compound & symmetry & system & functional & remark & result \\
\hline
RuSb$_2$Te & P2$_1$/c & (110) surface & r²SCAN & may be polar & surface energy γ 0.96 J/m^2 \\
BiRh$_3$S$_6$ & P-31c & temperature: 900, bands: hse06, carriers: holes, doping: 19 & derived from AMSET without the carriers' screening of phonons (r2SCAN's bands fitted to HSE06's, with spin-orbit coupling), and from the phonons' Boltzmann equation (r2SCAN+rVV10) & - & maximum p-type thermoelectric figure of merit at 900 K (κ$_L$ scaled from 300 K) 0.64 \\
AgZn2Al & R3m & - & r²SCAN & - & net magnetic moment μ 0.00 Bohr magnetons per atom \\
TlCu3In6GeTeSe12 & R3 & - & r2SCAN+rVV10 & - & D$_{calc}$ 5.71 g/cc; decomposition energy ΔE$_d$ (compound minus competing phases) 35 meV per atom; atomization energy per atom 3.42 eV per atom \\
Ba4SrSn5O15 & P4/mmm & - & r²SCAN & - & shear modulus μ 102 GPa; elastic modulus (E) 253 GPa \\
GeSi$_2$As$_3$ & P6$_3$/mcm & - & r2SCAN+rVV10 & - & calculated E$_g$ 0.33 eV \\
LaNiO & R-3m & - & r²SCAN & - & mean atomic volume 17.6 Å3/atom \\
CsClF$_2$ & R-3m & - & r²SCAN & - & ΔE$_f$ -1.85 eV per atom \\
GeH & P-3m1 & - & r2SCAN+rVV10 & - & net magnetic moment μ 0.00 Bohr magnetons per atom \\
TiSe2S & P21/m & - & HSE & - & calculated E$_g$ 0.52 eV \\
KNa$_2$AlF$_6$ & R3 & - & r²SCAN & - & shear modulus μ 26 GPa; elastic modulus (E) 66 GPa \\
MgGa$_2$GeN$_4$ & I-42m & temperature: 300 & HSE & - & κ$_L$ along c at room temperature (HSE06, phonon BTE) 91.96 W/(m K) \\
Ag$_2$AuSn$_5$P$_6$ & I-42m & temperature: 900, bands: hse06, carriers: electrons, doping: 19 & AMSET without the carriers' screening of phonons (r2SCAN's bands fitted to HSE06's, with spin-orbit coupling) & - & Seebeck coefficient calculated with AMSET at 900 K and an electron concentration of 10¹⁹ cm⁻³ -415 μV/K; n-type PF_max at 900 K calculated with AMSET 36.2 μW/(cm K²); (S²σ)_max along the best-performing axis (n-type, T = 900 K, AMSET) 39.8 μW/(cm K²); n-type power factor anisotropy at 900 K (AMSET, best-axis peak over worst-axis value at the same doping) 1.2; zT_max (n-type, 900 K, assumed κ$_{lat}$) 1.98 \\
Be2AsI & I-42d & - & r2SCAN+rVV10 & - & net magnetic moment μ 0.00 Bohr magnetons per atom \\
Ta$_6$Fe$_7$ & R-3m & - & r²SCAN & - & net magnetic moment μ 0.00 Bohr magnetons per atom \\
Mn3Ta2O8 & C2/c & temperature: 300 & Boltzmann equation in r2SCAN+U & without scattering by spins & κ$_l$,avg at room temperature from r²SCAN+U 3.11 W/(m K); minimum over directions of the lattice thermal conductivity κ$_l$ at room temperature from Boltzmann transport using r2SCAN with a Hubbard U correction 2.54 W/(m K); lattice thermal conductivity anisotropy κ$_{max}$/κ$_{min}$ at room temperature (r2SCAN+U, BTE) 1.60 \\